Computed values

DFT (r2SCAN) run on calcium hexafluoroplumbate(IV) (CaPbF6) [Fm-3m], at 8 GPa (remark: without LO-TO splitting) finished: highest phonon wavenumber at q = 0 (without LO–TO splitting) = 675 cm⁻¹